First-principles data

[r2SCAN+rVV10] bare, unpassivated (0001) surface of the α polymorph of Al2O3, surface Al atom (bonded to 3 O and H; 0.4 Å above the adsorbate-free surface's top heavy atom) beside intact adsorbed SiHCl3, adsorbate coverage of 0.73 per nm² (remark: at best metastable, as a reacted form is lower; a bond of the surface opens): shortest bond length Al-O = 1.69 Å, longest bond length Al-O = 1.84 Å, bond length Al-H = 1.69 Å
[r2SCAN+rVV10] (101) face of alpha-cristobalite SiO2 carrying 4.9 hydroxyls per square nanometre as single silanols, Al atom (bonded to 3 O, and to O of the surface) of intact adsorbed Al(OMe)3, adsorbate coverage of 0.61 per nm²: shortest bond length Al-O = 1.69 Å, longest bond length Al-O = 1.73 Å, bond length Al-O (to the surface) = 1.93 Å, height above the adsorbate-free surface's top heavy atom = 1.6 Å